* c-silicon, manganese on a lattice site, N↑ − N↓ equivalent to 4 μB at q = -1 and 5 μB at q = -2: hybrid DFT (HSE06) (remark: such values missed their lab check) relaxation energy (charge -1, from the geometry of charge -2) 0.10 eV, Huang Rhys factor (charge -1, from the geometry of charge -2) 5.2, effective phonon energy (charge -1, along the -1/-2 configuration coordinate) 19 meV, relaxation energy (charge -2, from the geometry of charge -1) 0.10 eV, Huang Rhys factor (charge -2, from the geometry of charge -1) 5.2, effective phonon energy (charge -2, along the -1/-2 configuration coordinate) 19 meV